Formula; Symmetry; System; Functional; Remark; Surface energy [J m⁻²]
ordered IrSb₂.₅As₀.₅; #12; (011)-oriented surface; r2SCAN; -; 1.10
TaMoNiBe₃; #160; (0001)-oriented surface, non-spin-polarized; r2SCAN; -; 2.71
ordered CdTe₀.₇₅S₀.₂₅; #160; (112̄0)-oriented surface; r2SCAN; -; 0.24
Nb₃W; #65; (116)-oriented surface; r2SCAN; -; 2.51
HoScHg; #62; (201)-oriented surface; PBEsol; -; 1.34
nitryl fluoride; #15; (201)-oriented surface; r²SCAN+rVV10; -; 0.11
Ag₃TaS₄; #62; (210)-oriented surface; r²SCAN+rVV10; -; 0.29
Nd₃ON₂; #164; (0001)-oriented surface; r2SCAN; -; 1.02
Li₄MgTe₃; #166; (0001)-oriented surface; r²SCAN+rVV10; -; 0.37
Dy₉H₁₁S₈; #166; (101̄1)-oriented surface; r²SCAN+rVV10; -; 1.13
LaBN₂; #4; (100)-oriented surface; r2SCAN; -; 1.03
Zr₂Al₅Si; #11; (101̄)-oriented surface; r2SCAN; -; 1.56
nickel monophosphide; #61; (001)-oriented surface, non-spin-polarized; r2SCAN; -; 0.95
lithium orthothiophosphate; #33; (201)-oriented surface; r2SCAN; -; 0.35
BeCd₂ZnAs₈; #21; (100)-oriented surface; r²SCAN+rVV10; -; 0.54
RbKAuSb; #59; (010)-oriented surface; r²SCAN+rVV10; -; 0.28
thionyl difluoride; #4; (111)-oriented surface; r²SCAN+rVV10; -; 0.19
TiAuTl; #216; (210)-oriented surface; r2SCAN; -; 1.18
LaY(BO₃)₂; #14; (100)-oriented surface; r2SCAN; -; 0.96
Ti₈NbGa₂SbH₃; #123; (201)-oriented surface; PBEsol; -; 1.96
Li₈Sb; #164; (011̄1)-oriented surface; r2SCAN; -; 0.60
Sc₄AsSe₄; #87; (001)-oriented surface; r2SCAN; -; 0.42
SrOs3RhB4; I-4; (101) surface; r2SCAN; -; 1.94
Ni₂BeAl; #225; (210)-oriented surface, non-spin-polarized; r2SCAN; -; 2.34
hexagonal InGaO₃; -; (101̄1)-oriented surface; r2SCAN; -; 1.42
Cu₆Zn₆Al; #42; (110)-oriented surface; r2SCAN; -; 1.54
ZnAl₆Si₂; #12; (112̄)-oriented surface; r²SCAN+rVV10; -; 1.00
(NO)F·3HF; #9; (201̄)-oriented surface; r²SCAN+rVV10; may be polar; 0.26
thallium(I) metaphosphate; #19; (102)-oriented surface; r2SCAN; -; 0.20
L1₁-ordered PtCu; -; (0001)-oriented surface; r2SCAN; -; 1.71
SrCaMn₂Bi₂H₂; #51; (001)-oriented surface; r2SCAN; may be polar; 1.06
Sr2Re2O9; P4/nmm; (201) surface; PBEsol; -; 0.37